Simulation summary

DD-PBE0 on HSE06 geometries run on tetragonal rutile tin(IV) oxide, molybdenum atom occupying a tin lattice site, charge +1, spin 1/2, about D2h symmetry, nucleus: Sn with 6 O at 2.06 to 2.11 Å, 3.73 Å from the atom with the most spin, mean of 4 alike (remark: the isotropic part lacks core polarization) finished: Fermi contact term of the ¹¹⁹Sn hyperfine interaction = -135 MHz, anisotropic part (A∥ − a)/2 of the ¹¹⁹Sn hyperfine interaction = -5.11 MHz